At the transition-state theory on r²SCAN+rVV10 level, the reaction [C2H5O]* + Hf(NEtMe)4 → NEtMe* + [C2H5O]Hf(NEtMe)3 (Hf(NEtMe)4 = tetrakis(ethylmethylamido)hafnium) at a full inhibitor layer of ethanol (bound by EtOH + OH* → C2H5O* + H2O; 5.9 per nm²), less one molecule per cell, on OH-terminated amorphous HfO₂ (6.7 OH nm⁻²) (lateral cell area 1.19 nm², under 10 Pa of gas) (remark: not checked against measurements; from a constrained structure, not a true saddle; one patch of a glass that a learned potential made; with estimated vibrations) shows a decadic logarithm of the reverse reaction rate constant, k in s⁻¹, at 250 °C of -1.6 and a log10 of the reactive uptake coefficient at 250 °C of -19.7.